According to r2SCAN+U, InVP2O8 (C2/m, monoclinic) has a shear modulus of 63.4 GPa, a Young's modulus of 160 GPa, a Poisson ratio of 0.26, a density of 4.30 g/cm³, a hydrostatic bulk modulus of 102 GPa and a universal anisotropy index of 0.41.